DFT results

r2SCAN run on TaBa5N4F2 (space group Amm2) finished: calculated minimum direct band gap = 0.87 eV, calculated band gap with SOC = 0.64 eV
r2SCAN + spin-orbit coupling run on GaZnFe2 (space group P4/mmm) finished: orbital moment μ_L of Fe for spins parallel to the c axis = 0.051 Bohr magnetons, Fe orbital moment for magnetization along the a axis = 0.056 Bohr magnetons
r2SCAN + spin-orbit coupling run on ZnNi4Ca (space group P-6m2) finished: magnetocrystalline anisotropy K = -0.32 MJ/m³, E_MAE = -0.041 meV per magnetic atom
r2SCAN+rVV10 run on R-3m Ba2PCl(10-14) covered by I41md TaP(001) finished: smallest cross-interface atomic separation = 3.11 Å, interfacial dipole = 1.76 eV
r2SCAN+rVV10 run on Fd-3m Si(111) covered by R-3m YOF(0001) finished: interface separation energy = 0.39 J/m², interfacial dipole = 0.12 eV
r2SCAN + spin-orbit coupling run on Mn2Fe2NiIrGa2 (space group P-4m2) finished: magnetocrystalline anisotropy K = 3.63 MJ/m³, E_MAE = 0.46 meV per magnetic atom
r2SCAN run on Al2AuBaGe (space group I4mm) finished: Au quadrupolar coupling constant C_Q (absolute value) = 59.8 MHz, maximum gold nuclear quadrupole resonance (NQR) frequency = 29.9 MHz
HSE06 + spin-orbit coupling run on Ir2ZnB2 (space group I4/mmm) finished: σ/τ at zero doping and T = 300 K = 99 ×10¹⁸ per Ω m s, σ/τ at zero doping and T = 600 K = 110 ×10¹⁸ per Ω m s, σ/τ at zero doping and T = 900 K = 120 ×10¹⁸ per Ω m s
r2SCAN run on Cu2Pd3Co (space group P4/mmm) finished: energy above hull (E_hull) = 29 meV per atom, Fermi-level density of states = 0.63 per eV per atom, Sommerfeld parameter γ from the bare DOS at E_F = 8.88 mJ/(mol K²)
r2SCAN+U+rVV10 run on AuCu2F8 (space group P-1) finished: DOS at the Fermi level = 0.65 per eV per atom
r2SCAN run on Al2AuCu5 (space group Pbam) finished: V_zz at the Au nucleus = -8.44 ×10²¹ V/m², electric field gradient asymmetry η at the gold nucleus = 0.83, Au quadrupolar coupling constant C_Q (absolute value) = 112 MHz, maximum gold nuclear quadrupole resonance (NQR) frequency = 61.8 MHz
r2SCAN+rVV10 with HSE06 band edges run on α-SnSe (space group Pnma), point defect Mn(Sn), optimal growth conditions for forming the defect finished: charge-state 0 formation energy (E_F at the VB maximum) = 0.97 eV
r2SCAN run on Cu2Ir2La3Ge4 (space group Immm), recoil-free γ-ray resonance absorption by iridium-193 finished: iridium quadrupole splitting Δ = -0.86 mm/s, V_zz at the Ir nucleus = -5.58 ×10²¹ V/m², electric field gradient asymmetry η at the iridium nucleus = 0.17
r2SCAN with HSE06 band edges run on CaHfTi2O7 (space group P-1), Co on Hf's site, site 2i at 0.5 0.76 0.97, in the growth that favours it most (remark: further charges may be stable) finished: charge-state +3 formation energy (E_F at the VB maximum) = -1.87 eV, charge-state +2 formation energy (E_F at the VB maximum) = -0.72 eV, charge-state +1 formation energy (E_F at the VB maximum) = 1.08 eV, charge-state 0 formation energy (E_F at the VB maximum) = 2.28 eV, charge-state -1 formation energy (E_F at the VB maximum) = 3.85 eV, charge-state -2 formation energy (E_F at the VB maximum) = 6.06 eV
r2SCAN run on IrRh2Mg8 (space group C2/m), recoil-free γ-ray resonance absorption by iridium-193 finished: iridium quadrupole splitting Δ = -1.63 mm/s, V_zz at the Ir nucleus = -10.5 ×10²¹ V/m², electric field gradient asymmetry η at the iridium nucleus = 0.24
r2SCAN run on InAu2Sc3 (space group P4/mmm), recoil-free γ-ray resonance absorption by gold-197 finished: gold quadrupole splitting Δ = 0.35 mm/s, V_zz at the Au nucleus = 3.32 ×10²¹ V/m², electric field gradient asymmetry η at the gold nucleus = 0.00
r2SCAN run on Zn8AuAg4 (space group Pmm2) finished: V_zz at the Au nucleus = -13.5 ×10²¹ V/m², electric field gradient asymmetry η at the gold nucleus = 0.33, Au quadrupolar coupling constant C_Q (absolute value) = 179 MHz, maximum gold nuclear quadrupole resonance (NQR) frequency = 90.8 MHz
r2SCAN run on RuMnCr2 (space group P4mm) finished: T_C = 1960 K, mean-field transition temperature T_MF = 2840 K, Weiss constant θ = -2950 K, magnon bandwidth W = 767 meV, quadratic spin-wave dispersion coefficient = 1620 meV Å², exchange stiffness constant A_ex = 37 pJ/m
r2SCAN + spin-orbit coupling run on Cu2Pd8Rh (space group C2/m) finished: orbital moment per Rh atom for M ∥ [1 0 −0.47] = 0.101 Bohr magnetons, orbital moment per Cu atom for M ∥ [1 0 −0.47] = 0.004 Bohr magnetons, orbital magnetic moment of rhodium with spins along the b axis = 0.085 Bohr magnetons
r2SCAN with HSE06 band edges run on wolframite-type InVO4 (space group P2/c), interstitial O finished: transition level ε(+2/+3) measured from the VBM = 0.76 eV
r2SCAN+U+rVV10 shifted to the HSE06 gap run on CrO5P (space group P-1) finished: absorption coefficient at 589 nm from direct transitions = 22 per μm
r2SCAN+rVV10 run on NpY3Rb3S8 (space group R-3m), recoil-free γ-ray resonance absorption by neptunium-237 finished: δ(Np) relative to NpAl2 = -4 mm/s
r2SCAN run on IrMn2Si (space group I-4m2) finished: V_zz at the Ir nucleus = 9.72 ×10²¹ V/m², electric field gradient asymmetry η at the iridium nucleus = 0.40, Ir quadrupolar coupling constant C_Q (absolute value) = 192 MHz, maximum iridium nuclear quadrupole resonance (NQR) frequency = 98.4 MHz
r2SCAN run on AlAuV2 (space group I4/mmm) finished: lowest bulk plasmon energy = 16.19 eV, spectral width of the indefinite-permittivity range = 0.00 eV